Simulation summary

olivine-type CaMnSiO4 was studied in r2SCAN+U, where its c_v at 298 K equals 0.674 J/(g K). triclinic Au1 Gd3 O6 (P-1, no. 2) was studied in DFT (r2SCAN), where its c_v at 298 K equals 0.266 J/(g K). Zn(NO3)2 (Pa-3) was studied in DFT (r2SCAN), where its c_v at 298 K equals 0.731 J/(g K). Within r2SCAN+U, orthorhombic Ba1 Ni1 O5 Pr2 (Immm, no. 71) is found to have a c_v at 298 K of 0.344 J/(g K). tetragonal Na1 P1 Pd1 S4 (I4/mcm, no. 140) was studied in DFT (r2SCAN), where its c_v at 298 K equals 0.525 J/(g K). Within r2SCAN+rVV10, zinc blende silver iodide is found to have a c_v at 298 K of 0.209 J/(g K). Within r2SCAN+rVV10, orthorhombic Cs1 Cu1 S1 (Cmcm, no. 63) is found to have a c_v at 298 K of 0.308 J/(g K). Within DFT (r2SCAN), defect chalcopyrite zinc gallium selenide (I-4, no. 82) is found to have a c_v at 298 K of 0.316 J/(g K). tetragonal Be1 Cu2 Sn1 Te4 (I-4, no. 82) was studied in r2SCAN+rVV10, where its c_v at 298 K equals 0.244 J/(g K). Within DFT (r2SCAN), alpha-barium pentafluoroaluminate is found to have a c_v at 298 K of 0.548 J/(g K). triclinic O13 Te5 Y2 (P-1, no. 2) was studied in r2SCAN+rVV10, where its c_v at 298 K equals 0.383 J/(g K). AgAlGeS4 (I-4) was studied in DFT (r2SCAN), where its c_v at 298 K equals 0.456 J/(g K).